According to the study of adsorption in HSE06 (starting from r2SCAN's structures), a (010)-oriented surface of Cu₂ZnGeTeS₃ (space group Cm) (remark: at this coverage) has a HSE06 adsorption energy of H of 0.91 eV. According to the study of adsorption in HSE06 (starting from r2SCAN's structures), a (011̄1)-oriented surface of Ni₂GaAlSi (space group P3m1) has a HSE06 adsorption energy of H of -0.36 eV. At the the study of adsorption in HSE06 (starting from r2SCAN+rVV10's structures) level, the (110) surface of Co3CuGa4 (space group Im-3m) shows a HSE06 adsorption energy of H of 0.09 eV. At the the study of adsorption in HSE06 (starting from r2SCAN's structures) level, a (001)-oriented surface of Nb₂N₃ (space group P4̄m2) shows a HSE06 adsorption energy of H of -1.27 eV. According to the study of adsorption in HSE06 (starting from r2SCAN's structures), a (001)-oriented surface of ScB₂C (space group P4₂/mbc) has a HSE06 adsorption energy of H of -1.12 eV, a ΔE_ads(CO) at the HSE06 level of -2.62 eV and an atomic hydrogen adsorption energy minus CO adsorption energy with the HSE06 hybrid functional of 1.50 eV. According to the study of adsorption in HSE06 (starting from r2SCAN's structures), the (111) surface of NiSn2 (space group Fm-3m) has a HSE06 adsorption energy of H of -0.01 eV. At the the study of adsorption in HSE06 (starting from r2SCAN's structures) level, a (115)-oriented surface of Mg₃CuAu₉Zn₇ (space group Pmmm) shows a HSE06 adsorption energy of H of 0.02 eV, a ΔE_ads(CO) at the HSE06 level of -0.38 eV and an atomic hydrogen adsorption energy minus CO adsorption energy with the HSE06 hybrid functional of 0.40 eV. According to the study of adsorption in HSE06 (starting from r2SCAN+rVV10's structures), a (100)-oriented surface of CuInGeSe₄ (space group I4̄) has a HSE06 adsorption energy of H of 0.55 eV. According to the study of adsorption in HSE06 (starting from r2SCAN's structures), a (010)-oriented surface of Ga₂TaSbO₈ (space group C2/c) has a HSE06 adsorption energy of H of -0.69 eV. At the the study of adsorption in HSE06 (starting from r2SCAN's structures) level, a (201)-oriented surface of Cu₂NiGe (space group Pmmn) shows a HSE06 adsorption energy of H of -0.59 eV. At the the study of adsorption in HSE06 (starting from r2SCAN's structures) level, the (001) surface of W2AlSi3 (space group P4mm) shows a HSE06 adsorption energy of H of -0.83 eV, a HSE06 adsorption energy of N of -1.80 eV and a ΔΔE_ads(H − N) from HSE06 hybrid DFT of 0.97 eV. According to the study of adsorption in HSE06 (starting from r2SCAN's structures), a (0001)-oriented surface of Nb₃Al₂C₂ (space group P6̄m2) has a HSE06 adsorption energy of H of -0.38 eV. According to the study of adsorption in HSE06 (starting from r2SCAN's structures), the (021) surface of Ni3In2Sb (space group Cmcm) has a HSE06 adsorption energy of H of -0.41 eV, a HSE06 adsorption energy of S of -0.89 eV and a ΔΔE_ads(H − S) from HSE06 hybrid DFT of 0.48 eV. According to the study of adsorption in HSE06 (starting from r2SCAN's structures), a (0001)-oriented surface of Pt₈PTe₇ (space group R3m) has a HSE06 adsorption energy of H of -0.25 eV. At the the study of adsorption in HSE06 (starting from r2SCAN's structures) level, a (121̄)-oriented surface of AgCuSn₅Te₇ (space group P1) shows a HSE06 adsorption energy of H of 0.10 eV. At the the study of adsorption in HSE06 (starting from r2SCAN's structures) level, a (131)-oriented surface of ScHf₅C₆ (space group C2/m) shows a HSE06 adsorption energy of H of -1.30 eV. At the the study of adsorption in HSE06 (starting from r2SCAN's structures) level, a (001)-oriented surface of Ti₃TaRu₃Cu₂ (space group I4mm) shows a HSE06 adsorption energy of H of -1.06 eV, a ΔE_ads(CO) at the HSE06 level of -4.59 eV and an atomic hydrogen adsorption energy minus CO adsorption energy with the HSE06 hybrid functional of 3.53 eV. According to the study of adsorption in HSE06 (starting from r2SCAN's structures), a (001)-oriented surface of Ruddlesden–Popper Ba₃Sn₂O₇ (remark: at this coverage) has a HSE06 adsorption energy of H of 0.78 eV. According to the study of adsorption in HSE06 (starting from r2SCAN's structures), a (001)-oriented surface of Pd₃PbSn₅ (space group P4/nmm) has a HSE06 adsorption energy of H of 0.25 eV, a ΔE_ads(CO) at the HSE06 level of -0.90 eV and an atomic hydrogen adsorption energy minus CO adsorption energy with the HSE06 hybrid functional of 1.16 eV. According to the study of adsorption in HSE06 (starting from r2SCAN's structures), a (010)-oriented surface of Cu₅Au₃Te (space group Cmcm) has a HSE06 adsorption energy of H of 0.31 eV, a ΔE_ads(CO) at the HSE06 level of -0.01 eV and an atomic hydrogen adsorption energy minus CO adsorption energy with the HSE06 hybrid functional of 0.32 eV. According to the study of adsorption in HSE06 (starting from r2SCAN's structures), a (110)-oriented surface of half-Heusler MgCuBi has a HSE06 adsorption energy of H of -0.14 eV, a ΔE_ads(CO) at the HSE06 level of -0.63 eV and an atomic hydrogen adsorption energy minus CO adsorption energy with the HSE06 hybrid functional of 0.49 eV. According to the study of adsorption in HSE06 (starting from r2SCAN's structures), a (210)-oriented surface of Ba₂MnO₃ (space group Pnma) has a HSE06 adsorption energy of H of 0.03 eV. At the the study of adsorption in HSE06 (starting from r2SCAN's structures) level, a (401)-oriented surface of LiSr₂Zn₂GaN₄ (space group C2/m) (remark: at this coverage) shows a HSE06 adsorption energy of H of -0.24 eV. According to the study of adsorption in HSE06 (starting from r2SCAN's structures), a (001)-oriented surface of Ti₂₈Au₁₂Si₂C₂₁ (space group P1̄) has a HSE06 adsorption energy of H of -0.37 eV, a HSE06 adsorption energy of Cl of -0.97 eV and a ΔΔE_ads(H − Cl) from HSE06 hybrid DFT of 0.61 eV. At the the study of adsorption in HSE06 (starting from r2SCAN's structures) level, a (001)-oriented surface of Ni₁₀Ir₅OsTe₃₂ (space group C2/m) shows a HSE06 adsorption energy of H of -0.40 eV, a HSE06 adsorption energy of S of 0.48 eV and a ΔΔE_ads(H − S) from HSE06 hybrid DFT of -0.88 eV. According to the study of adsorption in HSE06 (starting from r2SCAN+rVV10's structures), a (100)-oriented surface of AlRh₂S₄ (space group C2/m) has a HSE06 adsorption energy of H of -0.90 eV, a HSE06 adsorption energy of S of -0.63 eV and a ΔΔE_ads(H − S) from HSE06 hybrid DFT of -0.28 eV. According to the study of adsorption in HSE06 (starting from r2SCAN's structures), the (001) surface of BaNi3As2 (space group C2/m) has a HSE06 adsorption energy of H of -0.27 eV, a HSE06 adsorption energy of S of -1.26 eV and a ΔΔE_ads(H − S) from HSE06 hybrid DFT of 0.99 eV. At the the study of adsorption in HSE06 (starting from r2SCAN's structures) level, a (110)-oriented surface of B2 IrAl shows a HSE06 adsorption energy of H of -0.79 eV, a ΔE_ads(CO) at the HSE06 level of -2.16 eV and an atomic hydrogen adsorption energy minus CO adsorption energy with the HSE06 hybrid functional of 1.37 eV. According to the study of adsorption in HSE06 (starting from r2SCAN's structures), a (310)-oriented surface of Bi₂GeO₅ (space group Cmc2₁) (slab: large) has a HSE06 adsorption energy of H of -0.46 eV. At the the study of adsorption in HSE06 (starting from r2SCAN's structures) level, the (001) surface of Pt8Ge5As3Se8 (space group P1) (remark: on one of two sides that nearly tie) shows a HSE06 adsorption energy of H of -0.62 eV and a ΔΔE_ads(H − S) from HSE06 hybrid DFT of -0.37 eV. According to the study of adsorption in HSE06 (starting from r2SCAN's structures), a (001)-oriented surface of TiNb₂MoC₄ (space group P2₁/m) has a HSE06 adsorption energy of H of 0.24 eV. At the the study of adsorption in HSE06 (starting from r2SCAN's structures) level, a (110)-oriented surface of Nb₄MoTe₄ (space group I4/m) (slab: large) (remark: at this coverage) shows a HSE06 adsorption energy of H of 0.59 eV, a ΔE_ads(OH) at the HSE06 level of -0.17 eV and an atomic hydrogen adsorption energy minus OH adsorption energy with the HSE06 hybrid functional of 0.76 eV.